Calculated properties

When the monoclinic HfS3(001)/tetragonal InGaSb2(112) [zincblende (110)] heterojunction is calculated with r2SCAN+rVV10 with HSE06 band edges, the band offset VBM(HfS3) − VBM(InGaSb2) is -2.00 eV and the band offset CBM(HfS3) − CBM(InGaSb2) is -0.18 eV.